Task: estimate the r²SCAN result for rhombohedral Zn4CdS2Se3 (space group R3m) (-1.2% biaxial strain in the (0001) plane).
Answer: volume 22 Å³ per atom

Task: estimate the MACE-MPA-0+D3(BJ) (machine-learned potential) result for rhombohedral LiCsO8BrCl (space group R3m).
Answer: energy of formation -0.7 eV per atom

Task: estimate the PET-OMat-S (machine-learned potential) result for hexagonal VMgN2 (space group P6_3/mmc) (remark: without LO-TO splitting).
Answer: top optical phonon 737 cm⁻¹

Q: What does r²SCAN give for PdSiTe (space group Pca21) (+2% biaxial strain in the (100) plane)?
A: The volume is 21 Å³ per atom.

Q: What does PBEsol+SOC give for tetragonal ScYSi (space group I4/mmm) (remark: doubtful: the average over energy may be far from the value at the Fermi level itself, and can even change the other way)?
A: The density of states within about 0.2 eV of the Fermi level is 1.306 states/eV per atom.

Task: estimate the GGA-PBEsol result for orthorhombic Au5Mo3 (space group Cmmm) (at 6 GPa).
Answer: volume 16 Å³ per atom

Task: estimate the DFT-LDA result for TiPt2Si6 (space group P-3m1).
Answer: calculated band gap 0.0 eV

Task: estimate the GGA-PBEsol result for hexagonal Sn2AgNiU2 (space group P-6m2).
Answer: energy of formation 0.0 eV per atom